(11-20)-oriented ordered Mg$_{0.5}$Zn$_{0.5}$O surface [P3m1], slab thickness = 9.8 Å
functional: r2SCAN
conduction band minimum below the vacuum level: 3.36 eV

Sr2TiSnO6 [I4/m], (100) surface, 8.4 Å film
functional: PBEsol
conduction band minimum below the vacuum level: 3.72 eV

(010)-oriented ordered Ge$_{0.5}$Si$_{0.5}$O$_2$ surface [Cmmm], slab thickness = 15.3 Å
functional: PBE
conduction band minimum below the vacuum level: 5.92 eV

Sb$_2$SeTe$_2$ [R3m], freestanding sheet, layer count 3
functional: PBE+D3(BJ)
remark: doubtful
conduction band minimum below the vacuum level: 4.07 eV

ferroelectric LiNbO3 [R3c], (11-20) surface, 5.1 Å film
functional: PBEsol
conduction band minimum below the vacuum level: 2.79 eV
observed: LiNbO3 (R3c): electron affinity = 1.5 eV

(11-20)-oriented ordered Sn$_{0.25}$Ge$_{0.75}$ surface [R3m], 8.3 Å thick hydrogen-passivated film
functional: r2SCAN
conduction band minimum below the vacuum level: 3.56 eV

(010)-oriented V$_2$O$_5$ surface [Pmmn], slab thickness = 17.4 Å
functional: LDA
conduction band minimum below the vacuum level: 6.03 eV
observed: V2O5 (Pmmn): electron affinity = 6.46 eV

BSb, (110) thin film, film thickness ~8 Å
functional: r2SCAN
conduction band minimum below the vacuum level: 4.54 eV